DFT results

Within DFT-PBEsol, Al4AsSb3 (space group #115) (remark: without LO-TO splitting) is found to have a top optical phonon of 345 cm⁻¹.
AlB2-type LuB2 (space group P6/mmm) was studied in DFT-PBEsol (remark: without LO-TO splitting), where its top optical phonon equals 699 cm⁻¹.